First-principles data

Crystal & Symmetry & System & Method & Remark & Result \\
\hline
Ni2Si (dinickel silicide) & Pnma & W replacing Si & PBEsol on r²SCAN geometries & not checked against measurements & defect formation energy of dissolved W, chemical potentials fixed by bulk W and bulk Si 3.00 eV \\
a-InGaZnO (In:Ga:Zn = 5:1:3) & - & In atom (bonded to 6 O; 2.33 Å from the defect) at interstitial H (charge -1; as a hydroxyl; nearest metals In at 2.3 Å, Zn at 2.5 Å, In at 2.5 Å, In at 2.7 Å and Zn at 3.0 Å) & r²SCAN & such values missed their lab check, which had only other elements; a learned potential made the glass; metals trap two of the electrons, and in HSE06 such forms are almost never as stable as charge +1; includes a lasting rearrangement of the glass & C_Q(¹¹⁵In) 207 MHz; electric-field-gradient (EFG) asymmetry η 0.66 \\
amorphous Ga-Zn oxide (Ga:Zn = 5:1) & - & O atom (neighbours Ga at 1.85 Å (which has 4 O), Ga at 1.91 Å (5 O), Ga at 2.00 Å (5 O)), defect-free, quenched sample 4 & LAK ΔSCF on r²SCAN geometries & not checked against measurements; a learned potential made the glass & O 1s core-level binding energy shift relative to the O average in the defect-free film -0.25 eV \\
GeTe (germanium telluride) & R3m & polar rhombohedral structure, in biaxial tension in (0001), equal strains in the plane, free along its normal & r²SCAN & - & effective elastic constant of the slowest sound wave at a biaxial strain of 2% 10.0 GPa \\
Al at the Si site near the Si3N4-on-Al0.25Ga0.75N polar-face interfaces & - & d = 1.7 Å into a-Si3N4 from the metal-polar (0001) Al0.25Ga0.75N interface (#1), 4 N nearest neighbours & HSE06 & one site in one model & net spin polarization N↑ − N↓ in charge state +1 0.00 μ_B; shortest bond distance from the Al atom, to a neighbouring N, charge state +1 1.764 angstrom; partial charge of the aluminum atom from intrinsic atomic orbitals, charge state +1 1.17 e \\
aqueous Si-Cl scission on post-halogen-etch Si (Si(SiH3)3-Cl cluster) with F⁻ as the attacking species & - & plus 6 explicit H2O, etchant conc. 1 M, proceeding associatively & LC-ωPBE-D3(BJ)/SMD//B3LYP-D4 & this method missed its lab check; rough, as its top isn't a saddle & overall free-energy barrier ΔG‡ (25 °C, largest climb from the reactants or any earlier minimum) 26.0 kJ/mol; log₁₀(k_TST/s⁻¹) per bond (25 °C, [etchant] = 1 M) 8.2 \\
van der Waals heterostructure of monolayer SnS2 on polar monolayer In2Te3 (α-In2Se3 structure) & - & (2×2)/(√3×√3)R30° supercell, polar layer strained to match, polarization pointing away from SnS2 on its octahedral side & optB86b-vdW & not checked against measurements; rough, as the gap is nearly or fully closed; sensitive to the choice of valence shells & interlayer binding energy 16.26 meV/Å^2; interlayer distance between facing atomic planes 3.400 angstrom \\
monoclinic hafnium oxide & P21/c & Si replacing Hf complexed with Ca replacing Hf, charge -1, spin 1/2, about C1 symmetry, nucleus: O with 1 Si at 1.83 Å and 2 Hf at 2.12 Å, 2.48 Å from the atom with the most spin & PBEsol on HSE06 geometries & this charge is never the stable one & a_iso(¹⁷O) -2.87 MHz; axial component of the ¹⁷O hyperfine tensor, (A∥ − A_iso)/2 -5.02 MHz; ¹⁷O quadrupole coupling constant -2.51 MHz; Voronoi spin population of the atom 0.030 electrons \\
SiBrCH3 adsorbate on a Si/Ti-terminated (131) slab of C54-type TiSi2 (bulk axes a < b < c) & - & - & RPBE//rev-vdW-DF2 & the same calculation in rev-vdW-DF2 missed its lab check; some starts fell apart, so it may be short-lived & ΔE_f [CH4(g)/SiH4(g)/HBr(g)/H2(g) reference] -0.96 eV \\
HfZrO4 (HZO) & Pc & Ga replacing Hf complexed with Ga replacing Hf, polar orthorhombic phase, Hf and Zr in alternate (001) planes, charge -1, spin 1/2, about C1 symmetry, nucleus: O with 1 Ga at 1.90 Å, 1 Zr at 2.16 Å and 1 Hf at 2.23 Å, 2.88 Å from the atom with the most spin & HSE06 & this charge is never the stable one & N_p↑ − N_p↓ in the atom's PAW sphere 0.024 electrons \\
VSi2 (vanadium disilicide) & P6222 & randomly located silicon vacancy defects (V_Si), Mott two-current model, 5.8 in every 100 lattice sites, equivalent to 9% of Si sites, spins initialized ferromagnetically, lattice vibrations neglected, direction-averaged & LDA + Kubo-Greenwood on PBEsol geometries & spin mixing could raise it; the host has few or slow carriers, so it may be off severalfold & electrical resistivity in the T → 0 limit 165 μΩ-cm; specific residual resistivity of the defects ρ_0/c 28 μΩ cm per % of sites \\
silicon vacancy near the interface of SiO2 with the (001) surface of relaxed Si0.25Ge0.75 & - & 1.0 Å into the Si0.25Ge0.75 from interface 1, at a site bonded to 1 Ge + 1 O + 2 Si & HSE06 & one site in one model; the defect moves or rebonds away from this site; its rebonding leaves an atom further out short of a bond & net spin polarization N↑ − N↓ in charge state -3 1 μ_B; shortest O–Ge separation across the vacancy, charge state -3 1.87 angstrom; Hirshfeld spin on the main spin-bearing atom, Ge, q = -3 0.23 μ_B \\
(110) face of bare copper & - & ordered monolayer of the carboxylic acid C9H18O2 (R-COOH → RCOO* + ½ H2, R = octyl), packing density 4.46 molecules/nm², 2 per supercell & r²SCAN+rVV10 on rev-vdW-DF2 geometries & not checked against measurements & work function of the bare surface 4.55 eV \\
single Rh_Si defect 0.4 Å beneath the Si-terminated ZrSi2(021) surface & - & axes c < a < b, Rh relaxes off the site & BEEF-vdW on rescaled rev-vdW-DF2 geometries & the same calculation in rev-vdW-DF2 missed its lab check on pure metals & Rh-for-Si substitution energy vs. solid rhodium and silicon -1.08 eV; ΔE_seg (this site minus the equivalent site at 5.3 Å depth) -1.53 eV \\
CH3NH2 adsorbed on Al/Cu-terminated θ-CuAl2 (101) slab & - & - & detailed balance with unit sticking on r²SCAN+rVV10//rev-vdW-DF2 & the same calculation in rev-vdW-DF2 missed its lab check on binding energies & log₁₀ of the desorption rate coefficient in s⁻¹ at 200 °C 4.2; log₁₀ of the desorption rate coefficient in s⁻¹ at 300 °C 6.2; log₁₀ of the desorption rate coefficient in s⁻¹ at 400 °C 7.6 \\
α-cristobalite SiO2(101) surface with 4.9 NH2/nm² & - & reaction N-H* + BCl3 → N-BCl2* + HCl (first ligand exchange), slab area 1.63 nm² per cell & rev-vdW-DF2//r²SCAN+rVV10 & r2SCAN+rVV10 missed its lab check on barriers; the surface is metastable, as it has a lower form & transition-state energy above the adsorbed reactants 0.63 eV; TS energy relative to isolated reactants -0.90 eV; activation barrier for the reverse reaction, starting from the adsorbed products 0.17 eV; overall barrier E_b (biggest climb from any state to a downstream state, up to and including desorption) 1.00 eV \\
cleavage of adsorbed N2H4 into 2 surface-bound NH2 fragments on the (111) surface of iridium already carrying 1.9 acetylacetonate groups per square nanometer & - & 1.61 nm² cell, acac: acetylacetonate & harmonic transition-state theory on optB88-vdW//rev-vdW-DF2 & the same calculation in rev-vdW-DF2 missed its lab check on clean surfaces' barriers & log10 of the forward rate coefficient in s⁻¹ at 200 °C 11.0; log10 of the forward rate coefficient in s⁻¹ at 300 °C 11.2; log10 of the forward rate coefficient in s⁻¹ at 400 °C 11.3; base-10 logarithm of the per-site reverse rate constant in s⁻¹ at 300 °C and unit coverages 3.1 \\
Si0.5Ge0.5(100)-(2×1), with one H on each dimer atom, then modified (added O: 1.6 per nm²) & - & recoil ejection of SiH from the surface, kick along the outward normal to the group SiH as a whole, which has 2 Si-Ge and 1 Si-O bonds to the surface and whose Si lies 1.36 Å below the highest atom, 1.22 nm² cell at 0 K & r²SCAN molecular dynamics & not checked against measurements; a weaker kick sends it skimming sideways, and might free it in the end & E_th for recoil ejection 11.2 eV; ratio of the threshold recoil energy T_th to the fixed-atom removal energy E_rem 1.37 \\
Ru(10-10) with 6.5×10¹⁴ cm⁻² Cl adsorbed on the terrace & - & etch step *RuO3 + *Cl → RuO3Cl(g) (the Ru is an adatom, and takes Cl from the terrace), 0.92 nm^2 surface supercell & r²SCAN+rVV10 & r2SCAN+rVV10's magnetism here may be an artefact & zero-point-energy contribution to the activation barrier 0.00 eV \\
cation–anion co-doped tetragonal Hf0.5Zr0.5O2 (P42/nmc) with Al on 6.25% of cation sites and H on 3.12% of anion sites & - & cell and ions relaxed to zero stress, single Hf15Zr15Al2O62H2 SQS cell & HSE06 on r²SCAN+rVV10 geometries & not checked against measurements; the tetragonal cell is distorted, and is tetragonal only on average & calculated bandgap (counting any defect levels) 5.60 eV \\
hydroxylated MgO(111) with 13.1 bridging OH groups per nm² & - & band of the umbrella of CH3 bonded to N (6 modes per cell) at the reacting site after the step O-H* + Hf(NMe2)4 → O-Hf(NMe2)3* + HNMe2, supercell cross-section 0.9 nm² & r²SCAN+rVV10 & such values missed their lab check in r2SCAN+rVV10; the product may have lower forms & harmonic vibrational frequency of the band's lowest mode 1408 cm⁻¹; highest harmonic normal-mode frequency within the band 1451 cm⁻¹ \\
single Ru adatom at a type-A step edge (square microfacet) of Re(0001) & - & - & transition-state theory on PBEsol with r²SCAN+rVV10's prefactor & the same calculation in r2SCAN+rVV10 missed its lab check on barriers & per-path rate constant for hopping along the foot of the step at 25 °C 2.3e-08 s⁻¹; per-path rate constant for hopping along the foot of the step at 100 °C 0.00030 s⁻¹; per-path rate constant for hopping along the foot of the step at 250 °C 14 s⁻¹; per-path rate constant for hopping along the foot of the step at 400 °C 5700 s⁻¹ \\
second intermediate in the aqueous cleavage of the Si-N bond of SiF3-N(SiH3)2 (a cluster model of silicon nitride) by water (helped by acetic acid) & - & 3 further explicit waters, etchant at 1 mol/L, associative path; at this point: adduct & ωB97M-V/SMD//B3LYP-D4 & - & Wiberg index of the scissile Si–N bond to the leaving group 0.72; q_IAO(central Si) 1.95 e; charge of the departing N atom in the intrinsic atomic orbital basis -1.34 e; Si-O Wiberg bond order (new bond) 0.68 \\
4H-SiC & P63mc & Si on C's site next to vanadium (V, which isn't a vacancy) on Si's site, 4H polytype, charge -1, spin 1, on the quasi-cubic site of C and the quasi-cubic site of Si, about C3v symmetry, nucleus: Si with 3 Si at 2.17 to 2.18 Å and 1 V at 2.28 Å, part of the defect, 2.28 Å from the atom with the most spin & r²SCAN on HSE06 geometries & the isotropic part lacks core polarization & isotropic HFCC of ²⁹Si 31.2 MHz; axial component b of the ²⁹Si hyperfine tensor (A∥ = a + 2b) -0.64 MHz \\
the aqueous cleavage of the Nb-N bond of NbO(OH)2-NHNbO(OH)2 (a cluster model of the oxidised surface of a nitride of Nb) by H2O2 (keeping its O-O bond) & - & 3 further explicit waters, etchant at 1 mol/L, a path on which the metal first binds the new group & ωB97M-V/SMD//B3LYP-D4 & this method missed its lab check; includes the metal's uptake of water; the metal may hold too few waters; forms with a further bridge, which can be much lower, were left out & reactant-complex free energy at 25 °C, referenced to the free reactants -59.8 kJ/mol; G(first intermediate) − G(separated reactants) at 25 °C (intermediate with the bond intact and a new non-water group on the metal) -73.9 kJ/mol; ΔG‡(TS2, H transfer) measured from the separated reactants at 25 °C -68.1 kJ/mol; G_rel of intermediate 2 after coordination of a new non-water ligand to the metal and before bond cleavage (25 °C, reference: separated reactants) -74.2 kJ/mol; free energy of the third transition state (Nb-N bond breaking with hydrogen transfer) with respect to the isolated reactants at 25 °C -66.6 kJ/mol \\
amorphous InGaZnO4 with 6.9 OH per nm² & - & Cl atom (in Cl3HOTa; bonded to Ta; accepting an H bond from O; one of 2 alike) of the adsorbed product of the step O-TaCl4* + H2O → O-TaCl3(OH)* + HCl (earlier: TaCl5 binds at O-H and loses Cl as HCl), coverage 0.86 per nm² & r²SCAN ΔSCF on r²SCAN+rVV10 geometries & not checked against measurements; one small patch, and a learned potential made the glass; the surface is metastable, as it has a lower form; the product may have lower forms & Cl 2p3/2 chemical shift referenced to gas-phase TaCl5, mean of 5 Cl bonded to Ta -2.41 eV; Cl 2p3/2 initial-state CLS relative to the Cl bonded to Ta in the free TaCl5 molecule, mean of 5 such atoms -1.66 eV; core-hole screening (final-state) term of the Cl 2p3/2 shift relative to Cl bonded to Ta in gaseous TaCl5, a 5-atom average -0.75 eV \\
clean amorphous Al2O3 surface & - & Cl atom (in BCl2; bonded to B) of reacted BCl3 (split into BCl2 (on Al and O) and Cl (on Al)), at a coverage of 0.90/nm² & r²SCAN+rVV10 & one small patch, and a learned potential made the glass; other products may be lower & Cl–B bond length 1.79 angstrom; height along the surface normal, measured from the adsorbate-free slab's topmost heavy atom 2.3 angstrom \\
Ca+Nb co-substituted rocksalt GaN (cation-site fractions: 16.7% Ca, 8.33% Nb) & - & cell and ions relaxed to zero stress, single Ga36Ca8Nb4N48 SQS cell & HSE06 on r²SCAN+rVV10 geometries & not checked against measurements & valence-band maximum relative to that of the wurtzite phase, aligned at the anions -0.13 eV; conduction-band offset relative to the wurtzite phase, aligned at the anions 0.13 eV \\
gas-phase conversion of Ta(CH3)3Cl2 to Ta(NH2NH)(CH3)2Cl2 via protonolysis by N2H4 with release of CH4 & - & - & transition-state theory with Eckart tunneling on PW6B95-D3(BJ)//ωB97X-D3(BJ) & the same calculation in ωB97M-V missed its lab check on rates & log₁₀ of the second-order rate constant (cm³ molecule⁻¹ s⁻¹) in the infinite-pressure limit at 100 °C -18.5; log₁₀ of the second-order rate constant (cm³ molecule⁻¹ s⁻¹) in the infinite-pressure limit at 200 °C -18.0; log₁₀ of the second-order rate constant (cm³ molecule⁻¹ s⁻¹) in the infinite-pressure limit at 300 °C -17.5; log₁₀ of the second-order rate constant (cm³ molecule⁻¹ s⁻¹) in the infinite-pressure limit at 400 °C -17.2 \\
MoC (molybdenum monocarbide) & P-6m2 & vacancy-mediated Be diffusion, substituting for C, as a complex with a vacant C site & r²SCAN & - & q_Bader(Be) at the transition state 1.24 e; transition-state beryllium magnetic moment 0 μ_B; relaxation volume at the saddle point 5.5 Å^3; closest Be-Mo contact in the saddle-point configuration 2.21 angstrom; closest Be-C contact in the saddle-point configuration 2.83 angstrom \\
As on the Si site at the metastable C54 TiSi2(001)‖N-terminated wurtzite AlN(000-1) coincidence interface & - & substituting on the most open Si site, one solute atom per 0.79 nm², matched at 4:9 surface cells, rotated by 0.1°, AlN strained by 2.5% and 1.9%, with a the shortest axis and c the longest & r²SCAN & not checked against measurements; an idealized interface, with no sites tried inside the AlN; the clean interface may be only metastable & ΔE_seg from a substitutional site in bulk TiSi2 (negative = attractive) -0.03 eV \\
2H-molybdenum disulfide & P63/mmc & N replacing S complexed with Cl replacing S, 2H polytype, at the measured lattice, charge -1, Cs symmetry, local vibrational mode: the 3rd highest of 4 & r²SCAN & - & harmonic wavenumber 550 cm⁻¹; harmonic LVM frequency (defect nitrogen as ¹⁵N instead of ¹⁴N) 534 cm⁻¹ \\